First-principles data

When MnNa₂Ge₂Se₆ in I4/mcm is calculated with revTPSS, the Mn spin moment is 4.18 μ_B. Experimentally, GeO2 (P42/mnm) has a band gap of 4.68 eV (rutile). When rutile germanium(IV) oxide is calculated with B3LYP, the calculated smallest direct gap is 3.65 eV.